Computed values

Within PET-MAD-S 1.6 (machine-learned potential), InGa2As3 (space group Cmc21) is found to have a formation energy per atom of -0.40 eV per atom.